{"compound": "shorted FeCAP made of (001)-oriented Pca21 Hf0.5Zr0.5O2 and (111)-oriented, titanium-terminated TiN electrodes", "system": "8 cation planes thick, ordered alloy, rock-salt TiN strained to fit the film, abrupt single-domain model, polarization counted from cubic fluorite, polarized from bottom to top, with one added H atom between cation planes 1 and 2 from the bottom, one per 79 Å², neutral cell, planes counted from the interface that the polarization points away from", "method": "r2SCAN+rVV10", "remark": "not checked against measurements; the defect may be spread over several sites; the film became distorted at an interface", "layer-resolved out-of-plane cation–anion polar shift (cation layer 2) [Å]": 0.31, "layer-resolved out-of-plane cation–anion polar shift (cation layer 3) [Å]": 0.26, "layer-resolved out-of-plane cation–anion polar shift (cation layer 4) [Å]": 0.26, "layer-resolved out-of-plane cation–anion polar shift (cation layer 5) [Å]": 0.26, "layer-resolved out-of-plane cation–anion polar shift (cation layer 6) [Å]": 0.26, "layer-resolved out-of-plane cation–anion polar shift (cation layer 7) [Å]": 0.17}
{"compound": "Mo/o-ZrO2/Mo stack in short circuit ((001)-oriented Pca2_1 film, (110)-oriented metal)", "system": "8 cation planes thick, bcc Mo strained to fit the film, abrupt single-domain model, polarization counted from cubic fluorite, polarized from bottom to top, with one O moved from the film's outermost layer into the electrode at the bottom interface, one per 80 Å², neutral cell, planes counted from the interface that the polarization points away from", "method": "r2SCAN+rVV10", "remark": "not checked against measurements", "layer-resolved out-of-plane cation–anion polar shift (cation layer 2) [Å]": 0.27, "layer-resolved out-of-plane cation–anion polar shift (cation layer 3) [Å]": 0.28, "layer-resolved out-of-plane cation–anion polar shift (cation layer 4) [Å]": 0.29, "layer-resolved out-of-plane cation–anion polar shift (cation layer 5) [Å]": 0.29, "layer-resolved out-of-plane cation–anion polar shift (cation layer 6) [Å]": 0.29, "layer-resolved out-of-plane cation–anion polar shift (cation layer 7) [Å]": 0.29}